SrPuO4 in R-3m / HSE12s / largest on-site spin moment: 2.617 Bohr magnetons
Sc3Hf3MnTeSe in P-6 / HSE06 hybrid DFT (remark: doubtful: it includes the strain energy of another functional's geometry) / Sc₃Hf₃MnTe₂–Sc₃Hf₃MnSe₂ mixing energy (P6̄2m endmembers as reference): -33.33 meV atom⁻¹
tetragonal SnCrO₄ in I4̄m2, #119, neutral Cr(Sn) center, 30-atom cell, chemical potentials of the pure elements / HSE06 hybrid DFT (remark: doubtful: it includes the strain energy of another functional's geometry) / defect formation enthalpy ΔHf: -0.05 eV
Al5As3Se3 in Pm, neutral As interstitial, 33-atom cell / WC / net magnetic moment of the simulation cell (spin only): 0.988 Bohr magnetons / largest on-site spin moment: 0.457 Bohr magnetons
hexagonal Bi₂Ge₃O₉ in P6₃/m, #176, B(Ge) center, sublattice concentration 1/6 / HSE06 hybrid DFT / calculated largest Eg near the Fermi energy: 2.497 eV / calculated highest occupied to lowest unoccupied eigenvalue gap: 2.181 eV / net magnetic moment of the simulation cell (spin only): 1 Bohr magnetons / largest on-site spin moment: 0.387 Bohr magnetons
NbRu3Co2Al4 in P4mm, (110) surface, 8.5 Å film / BEEF-vdW / E_vac − EF: 4.80 eV
monoclinic Pt₂CoNi₃ in Pm, #6 / r2SCAN meta-GGA / mean nearest-neighbour (NN) distance of platinum for a coordination number of 12: 2.622 Å / mean nearest-neighbour (NN) distance of cobalt for a coordination number of 12: 2.589 Å
cubic Al₂Y₆O(111) surface in Fm3̄m, #225, 5.5 Å thick layer / HSE06 hybrid DFT / calculated band gap Eg: 0.00 eV
trigonal SnAl₂Sr₃O₉ in P3̄m1, #164 / r2SCAN meta-GGA / formation energy: -2.71 eV per atom
monoclinic Zn₃HgS₃Se in Cm, #8 / DFT (PBEsol) / volume: 21.4 Å³/atom
monoclinic NiCoZr₂(010) surface in P2₁/m, #11, 4.0 Å thick layer / HSE06 hybrid DFT / E_vac − EF: 3.90 eV
tetragonal BiY₄Te₃ in I4/mmm, #139, neutral V(Y) center (next to 1 Bi and 5 Te), 40-atom cell, chemical potentials of the pure elements / DFT-LDA (remark: doubtful: it includes the strain energy of another functional's geometry) / defect formation enthalpy ΔHf: 1.00 eV
monoclinic PdPtSi₂(010) surface in P2₁/m, #11, 3.6 Å thick layer / PET-MAD-S 1.6 (machine-learned potential) / specific surface energy: 1.26 J m⁻²
AgInBi in F-43m, (110) surface, 4.8 Å film / r2SCAN meta-GGA / average nearest-neighbor distance: 2.877 Å / extent of the slab's atomic coordinates along the surface normal: 2.595 Å / minimum interatomic distance: 2.853 Å
CsCr5S8 in C2/m / PBEsol+DMFT (remark: not the ground state) / maximum long-time d-shell magnetic moment in the paramagnetic phase: 3.081 Bohr magnetons / highest instantaneous on-site magnetic moment of the d electrons: 3.300 Bohr magnetons
InSn3Se4 in P4/mmm / PET-OMat-S (machine-learned potential) (remark: without LO-TO splitting) / maximum zone-center phonon frequency (no LO-TO splitting): 133 cm⁻¹
cubic AuCo₄Nb in F4̄3m, #216, neutral Hᵢ center, cell size N_atoms = 24 / r2SCAN meta-GGA / maximum displacement of a host atom from its unrelaxed position: 0.097 Å
cubic AlNiRuMg(110) surface in F4̄3m, #216, 16.8 Å thick layer / r2SCAN meta-GGA (remark: doubtful) / near-Fermi-level density of states (DOS, window half-width ≈ 0.2 eV): 0.550 states/eV per atom
rhombohedral Ga₄Cu₂NiSr(101̄0) surface in R3̄m, #166, 3.6 Å thick layer / HSE03 (remark: doubtful: it includes the strain energy of another functional's geometry) / specific surface energy: 1.06 J m⁻²
tetragonal Al₂GaCr in I4/mmm, #139, Co(Cr) center, sublattice concentration 1/8 / DFT (PBEsol) / near-Fermi-level density of states (DOS, window half-width ≈ 0.4 eV): 0.366 states/eV per atom / degree of spin polarisation around EF: 19.99 % / net magnetic moment of the simulation cell (spin only): 0.863 Bohr magnetons / largest on-site spin moment: 1.978 Bohr magnetons
tetragonal Pt₂YMg in P4/mmm, #123 / PET-MAD-S 1.6 (machine-learned potential) (remark: doubtful: it relaxed to a cell whose proportions differ from the given one's by over 8%) / arithmetic mean of the Voigt and Reuss shear moduli: 35.54 GPa / modulus of elasticity (Hill average): 95.68 GPa / elastic stiffness c11: 129.7 GPa / elastic stiffness c12: 82.15 GPa / elastic stiffness c13: 93.39 GPa / elastic stiffness c33: 139.4 GPa
tetragonal Ta₂Se in P4/nmm, #129, Ge(Ta) center (13-fold site), 6.25% Ge substitution / rVV10 / near-Fermi-level density of states (DOS, window half-width ≈ 0.4 eV): 0.506 states/eV per atom
Pt3Se4Te2 in R3, Sb substituting for Te (site 2 of 2), 1 in 8 / r2SCAN meta-GGA (remark: doubtful: it includes the strain energy of another functional's geometry) / substitution energy E_sub: -0.03 eV
orthorhombic SnCu₂Te₃ in Imm2, #44, Pb(Cu) center, sublattice concentration 1/10 / DFT (PBEsol) (remark: doubtful: it relaxed to a cell whose proportions differ from the given one's by over 8%) / substitution energy E_sub: 0.66 eV
tetragonal Ga₆AuY in P4/mmm, #123 / DFT-LDA / near-Fermi-level density of states (DOS, window half-width ≈ 0.4 eV): 0.266 states/eV per atom
KNa2P in Fm-3m / DFT (PBEsol) / calculated band gap Eg: 1.00 eV
trigonal Mo₄W₃Ta₂ in P3̄m1, #164 / r2SCAN+SOC (remark: doubtful) / near-Fermi-level density of states (DOS, window half-width ≈ 0.2 eV): 0.336 states/eV per atom
MnNi3 in I4/mmm / DFT (PBEsol) (remark: not the ground state) / near-Fermi-level density of states (DOS, window half-width ≈ 0.4 eV): 1.564 states/eV per atom / largest on-site spin moment: 2.685 Bohr magnetons [measured: MnNi3 (Pm-3m): ordered moment 3.2 μB (for Mn, ordered alloy)]
cubic Mn₂WSi(110) surface in Fm3̄m, #225, 6.1 Å thick layer / PBEsol+DMFT / maximum long-time d-shell magnetic moment in the paramagnetic phase: 0.954 Bohr magnetons / highest instantaneous on-site magnetic moment of the d electrons: 2.166 Bohr magnetons / quasiparticle mass enhancement 1/Z: 1.808
tetragonal Co₂WTi₃(101) surface in P4/mmm, #123, 11.5 Å thick layer / HSE06 hybrid DFT / E_vac − EF: 3.96 eV
triclinic ZnMgHg₂Cd₄Te₈ in P1, #1 / GW (G0W0@PBEsol) / calculated band gap Eg: 1.01 eV
orthorhombic InZr₅(100) surface in Cmmm, #65, 8.8 Å thick layer / vdW-DF (remark: doubtful: it includes the strain energy of another functional's geometry) / specific surface energy: 1.52 J m⁻²